DFT results

optB88-vdW//rev-vdW-DF2 predicts that the elementary step *MoO2I2 + *BH2 → *MoO2I + *BH2I on the Mo(111) surface (remark: the same calculation in rev-vdW-DF2 missed its lab check; a bond is so stretched that an adsorbate may be little more than its pieces; the path's real top is probably higher; only an estimate, as no saddle converged; the top lies below the separated reactants or products) has an activation energy relative to the separately adsorbed reactants of 1.47 eV. r²SCAN+rVV10//rev-vdW-DF2 predicts that the surface reaction CCCHCHO* + O* ⟶ CCCHCO* + OH* on the Rh(100) slab (remark: the same calculation in rev-vdW-DF2 missed its lab check) has an activation energy relative to the separately adsorbed reactants of 1.59 eV. rev-vdW-DF2 predicts that the reaction SiCH3* + H* → CH4* + Si* on Pt(111) (remark: this method missed its lab check) has an activation energy relative to the separately adsorbed reactants of 2.16 eV. r²SCAN+rVV10//rev-vdW-DF2 predicts that the reaction Zr(MeCp)* + H* → Zr* + MeCpH* on Al-terminated D023-ZrAl3(110) (MeCpH: 1-methylcyclopentadiene) (remark: the same calculation in rev-vdW-DF2 missed its lab check; the path's real top is probably higher; a lower minimum lies just before the saddle; only an estimate, as no saddle converged) has an activation energy relative to the separately adsorbed reactants of 3.08 eV. optB88-vdW//rev-vdW-DF2 predicts that the reaction TiCp2* + H* → Ti(Cp)* + CpH* on Si/Ti-terminated C54-TiSi2(131) (axes a < b < c) (remark: the same calculation in rev-vdW-DF2 missed its lab check; an adsorbate's ring lies on the surface, and has nearly left its metal; only an estimate, as no saddle converged) has an activation energy relative to the separately adsorbed reactants of 1.94 eV. r²SCAN+rVV10//rev-vdW-DF2 gives the reaction Ir(acac)(CO)2* + O* → Ir(CO)2* + CH3C(O)2CHC(CH3)O* on Ir(100) (acac: acetylacetonate) (remark: the same calculation in rev-vdW-DF2 missed its lab check; only an estimate, as no saddle converged) an activation energy relative to the separately adsorbed reactants of 0.95 eV. optB88-vdW//rev-vdW-DF2 predicts that the reaction Ti(N(CH3)2)2Cl2* + H* → Ti(N(CH3)2)Cl2* + HN(CH3)2* on Si/Ti-terminated Ti5Si3(0001) (remark: the same calculation in rev-vdW-DF2 missed its lab check; the program warned about an electronic state; the barrier may be far too high, as the path may not begin at the reactant's lowest pose) has an activation energy relative to the separately adsorbed reactants of 2.16 eV. RPBE//rev-vdW-DF2 predicts that the surface reaction HCl(ads) + O(ads) → OH(ads) + Cl(ads) on Ru(0001) bearing 9.8 preadsorbed O per nm² (periodic surface cell of 1.02 square nanometres) has an activation energy relative to the separately adsorbed reactants of 0.15 eV and a reverse barrier referenced to the products adsorbed separately of 0.68 eV. RPBE//rev-vdW-DF2 gives *SiH4 + *Cl → *SiH3 + *HCl on tetragonal WSi2(112), Si-terminated, with 8.0 Cl/nm² preadsorbed (periodic surface cell of 1.24 square nanometres) (remark: the surface itself rearranges; the layer rearranges into a lower form than its reference; the layer has a lower arrangement that the search missed; the barrier may be too high, as the path starts above the reactants' lowest state; the layer rearranges into a higher form than its reference, and a lower one may exist; may include a further rebuilding of the surface) an activation energy relative to the separately adsorbed reactants of 2.77 eV. rev-vdW-DF2 gives the step Ni(CH2CHCH2)2* + H* → Ni(CH2CHCH2)* + CH3CHCH2* on Ni2Al3(10-11) with Al termination (remark: this method missed its lab check; a lower path, on which other bonds change too, may exist; an earlier saddle may be higher) an activation energy relative to the separately adsorbed reactants of 1.33 eV. optB88-vdW//rev-vdW-DF2 predicts that the NH3* + F* → NH2* + HF* step on the (100) surface of HfN with mixed Hf/N termination (remark: the same calculation in rev-vdW-DF2 missed its lab check; freeing the products takes more than this barrier; the path's real top is probably higher; only an estimate, as no saddle converged; a reactant or product has no intact minimum) has an activation energy relative to the separately adsorbed reactants of 1.75 eV. RPBE//rev-vdW-DF2 gives the reaction Al(CH3)2* + CuI* → Al(CH3)2I* + Cu* on Al/Cu-terminated η2-CuAl(001) (axes b < c < a) an activation energy relative to the separately adsorbed reactants of 0.74 eV.